Computed values

Q: What does r²SCAN give for Ta at the fcc Ir Σ5 (210)[001] symmetric tilt GB (Ir substitutional site, 2.8 Å off the boundary plane, 1 solute/0.83 nm²) (remark: this method missed its lab check)?
A: The segregation energy relative to a substitutional site in bulk Ir (negative = favorable segregation) is -0.18 eV.

Task: estimate the r²SCAN result for Ge at the Ir(111)/α-quartz SiO2(0001) coincidence interface with O-terminated SiO2 (1 solute per 0.83 nm², 13:4 surface unit cell match, twist angle 13.9°, SiO2 strain -0.4% and -0.4%) (remark: not checked against measurements; an idealized interface, with no sites tried inside the SiO2; the partner has distorted; may depend strongly on the coverage).
Answer: solute binding energy at the most stable site relative to a substitutional site in bulk Ir, negative if bound -2.01 eV

Q: What does RPBE give for interfacial Mg in coherently matched Ir(111)/Ru(0001) (solute coverage 1 atom per 0.77 nm², 1:1 coincidence cell, 0° rotation, Ru strained 0.5% and 0.5%) (remark: not checked against measurements; an idealized interface, with no sites tried inside the Ru)?
A: The solute binding energy at the most stable site relative to a substitutional site in bulk Ir, negative if bound is 0.02 eV.

Task: estimate the r²SCAN result for Zn at the Ir(111)/TiN(111) coincidence interface with Ti-terminated TiN (1 solute per 1.02 nm², 16:13 surface unit cell match, twist angle 13.9°, TiN strain 0.8% and 0.8%) (remark: not checked against measurements; an idealized interface, with no sites tried inside the TiN).
Answer: solute binding energy at the most stable site relative to a substitutional site in bulk Ir, negative if bound -0.20 eV

Q: What does r²SCAN give for Ti at the coincidence interface of Ir(111) with Ti(0001) (substituting on the most compressed Ir site, one solute atom per 1.02 nm², matched at 16:13 surface cells, rotated by 13.9°, Ti strained by 2.7% and 2.7%) (remark: not checked against measurements; an idealized interface, with no sites tried inside the Ti; the interface's composition is only metastable)?
A: The segregation energy relative to a substitutional site in bulk Ir (negative = favorable segregation) is 0.27 eV.

Q: What does r2SCAN+rVV10 give for W impurity at the coincidence-matched Ir(111)/bilayer-graphene heterointerface (solute at the most compressed Ir position (substitutional), 0.83 nm² per solute, 13:16 matched surface cells, 13.9° in-plane twist, -0.5% and -0.5% strain on graphene) (remark: not checked against measurements; an idealized interface, with no sites tried inside the graphene)?
A: The segregation energy relative to a substitutional site in bulk Ir (negative = favorable segregation) is -0.40 eV.

Task: estimate the GGA-PBEsol result for P at the Ir(111)/α-Al2O3(0001) coincidence interface with Al-terminated α-Al2O3 (1 solute per 0.77 nm², 3:1 surface unit cell match, twist angle 30°, Al2O3 strain -1.1% and -1.1%) (remark: not checked against measurements; an idealized interface, with no sites tried inside the Al2O3; the cell's two interfaces act on each other across the thin layer).
Answer: solute binding energy at the most stable site relative to a substitutional site in bulk Ir, negative if bound -1.30 eV